Calculated properties

cyclo[C(CHCH2)CHCHCHCH] adsorbed on Al-terminated Ni2Al3(10-11)
functional: rev-vdW-DF2
Bader net charge Q_ads: -2.13 e
work function shift on adsorption at 1 adsorbate per 1.21 nm²: -0.16 eV
largest harmonic frequency of the adsorbed species: 3117 cm-1

amorphous In-Ga oxide (In:Ga = 1:2), O atom (neighbours Ga at 1.86 Å (which has 4 O), Ga at 1.96 Å (5 O), Ga at 2.17 Å (5 O), In at 2.28 Å (7 O)), defect-free, quenched sample 1, 1 eV broadening, energy scale calibrated to ZnO's measured peak
functional: r2SCAN with half a core hole
remark: such values missed their lab check; a learned potential made the glass
oxygen K-edge XAS onset (0.25 Mb cross-section threshold): 532.81 eV
center of mass of the O K-edge XAS spectrum between 528 and 548 eV: 539.26 eV
energy position of peak 1 of 4 in the O K-edge X-ray absorption near-edge structure: 535.1 eV
absorption peak position E_peak at the O K edge (peak 2 of 4): 536.7 eV
hν at O K-edge XAS peak 3 of 4: 538.9 eV
4th peak energy in O K-XANES (of 4 peaks): 542.9 eV

isolated rearranged Zr(GeH3)Cl3⁺ dissociating to ZrCl3⁺ and GeH3
functional: ωB97M-V//ωB97X-D3(BJ)
remark: not checked against measurements
energy of dissociation at 0 K: 1.32 eV

V_O + H + F complex near the a-HfO2/a-SiO2 interface, 0.3 Å into the amorphous HfO2 from interface 1
functional: hybrid DFT (HSE06)
remark: one site in one model
net magnetic moment (spin only) in charge state -1: 1 μ_B
highest Hirshfeld atomic spin density, on Hf, q = -1: 0.36 μ_B

TiSi2 (P6222), (0001) surface, C40 structure, 19.7 Å slab, relaxed in the 1×1 cell, cut between atomic planes 2.19 Å apart, with Ti and Si outermost on both sides, for the outermost Ti atom
functional: DFT (r2SCAN)
outward relaxation relative to the bulk-terminated position: 0.02 angstrom
in-plane displacement from the bulk position: 0.00 angstrom
Bader charge: 1.21 e
nearest Ti–Si separation: 2.608 angstrom

wurtzite AlN (P63mc), C on N's site next to a vacancy of N, charge +1, Cs symmetry, atom: the defect's C, with 4 Al as neighbours
functional: DFT (r2SCAN)
largest eigenvalue of the on-site force-constant matrix (all other atoms held fixed): 30.0 eV/Å²
on-site force constant along the intermediate principal axis (all other atoms fixed): 26.2 eV/Å²
smallest eigenvalue of the on-site force-constant matrix with all other atoms held fixed: 15.7 eV/Å²

gas-phase ligand exchange between HfI4 and Al(C2H5)3 to form Hf(C2H5)I3 and Al(C2H5)2I
functional: PBE0-D3(BJ) on a saddle from the learned potential OrbMol-v2
remark: not checked against measurements; DFT didn't confirm this saddle
saddle-point electronic energy relative to the reactant asymptote on the singlet PES (step 2 of 2): -59.1 kJ mol⁻¹

clean (110) surface of molybdenum, surface Mo atom (bonded to 10 Mo, and to Cl of the adsorbate; level with the adsorbate-free surface's top heavy atom; one of 6 alike) beside intact adsorbed WCl5, coverage 0.89 per nm²
functional: r2SCAN on r2SCAN+rVV10 geometries
remark: at best metastable, as a reacted form is lower
Bader charge on Mo in the ground state: 0.10 e
final-state Bader charge of Mo, including the core-hole charge: -0.33 e
spread of the Mo 3d5/2 initial-state shifts across like atoms (highest minus lowest): 0.22 eV

alpha-Al2O3 (R-3c), Zn on Al's site next to interstitial H, net spin 0 μB at charge 0 and 1 μB at charge -1, in a metastable form at charge -1
functional: hybrid DFT (HSE06)
remark: one charge is never the lowest (negative U); from an extrapolated curve; such values missed their lab check
Franck–Condon shift d_FC in charge state -1, from the geometry of charge state 0: 4.11 eV

the aqueous reaction H2O2 + Ge(OH)(SiH3)3 → H2O + Ge(OOH)(SiH3)3, undissociated molecules at 1 mol/L in pure water, no explicit solvent
functional: LC-ωPBE-D3(BJ)/SMD//B3LYP-D4
remark: checked against only a few measurements
ΔG at 25 °C: 6.6 kJ mol⁻¹

(Y, V) co-doped monoclinic HfO2 (P21/c) with 9.38% Y and 9.38% V on the cation sites, stress-free, one quasi-random Hf26Y3V3O64 cell
functional: hybrid DFT (HSE06)
⟨ε^S⟩, static relative permittivity: 20.9
smallest principal component of the clamped static dielectric tensor: 16.1
second-largest principal static permittivity at constant strain: 21.7
highest principal static k value at fixed strain: 24.9

hydroxylated (-111) face of monoclinic-phase HfO2 with singly coordinated OH at 2.3 nm⁻² and bridging OH at 2.3 nm⁻², band of the antisymmetric C-H stretch of CH2 bonded to C and Si (mixed with the antisymmetric C-H stretch of CH2 bonded to two C; one mode per cell) at the reacting site after the step O-H* + Si(nPr)Cl3 → O-Si(nPr)Cl2* + HCl, 1.3 nm² cell
functional: DFT (PBEsol)
remark: not checked against measurements; the product may have lower forms
per-cell infrared absorption intensity for light polarized normal to the surface: 0.4 km/mol

anatase polymorph of TiO2 with 1 Al and 1 V incorporated substitutionally at Ti sites for every 16 formula units, lowest arrangement found, stress-free, space group Pm
functional: r2SCAN+rVV10
remark: not checked against measurements
calculated band gap: 2.23 eV

Sb in place of one Ru atom 0.3 Å below the Ru(10-11) surface
functional: rev-vdW-DF2
remark: this method missed its lab check on pure metals
E_subst for Sb replacing Ru, with μ(Sb) = E(SbH3, gas) − (3/2)E(H2, gas) and μ(Ru) = E(solid Ru) per atom: -3.02 eV
energy of the impurity at this site relative to the same kind of site 4.4 Å deep (negative means more stable here): -2.52 eV

Mo(C6H6)2(g) + 2 SiH3CH3(g) → MoSi2(s) + 2 C6H6(g) + C2H4(g) + 4 H2(g)
functional: rev-vdW-DF2
remark: this method missed its lab check, putting depositions too far uphill
ΔE_el for the reaction: -1.42 eV
Gibbs free energy change at 200 °C for gaseous reactants and products each at 1 bar: -3.93 eV
Gibbs free energy change at 300 °C for gaseous reactants and products each at 1 bar: -4.39 eV
Gibbs free energy change at 400 °C for gaseous reactants and products each at 1 bar: -4.85 eV

gas-phase reaction Ru(C2H5)Cp(CO)2 + Si(NH2)4 → Ru(C2H5)(NH2)(CO)2 + Si(NH2)3(cyclo[CHCHCHCHCH]), second reactant: a molecular model of an amino group; surface modeled: silicon nitride
functional: ωB97M-V//ωB97X-D3(BJ)
remark: another of the model's groups binds in the highest saddle, which may lie too low
Eckart tunneling coefficient of the highest-lying transition state at 100 °C: 1
Eckart tunneling coefficient of the highest-lying transition state at 200 °C: 1
Eckart tunneling coefficient of the highest-lying transition state at 300 °C: 1
Eckart tunneling coefficient of the highest-lying transition state at 400 °C: 1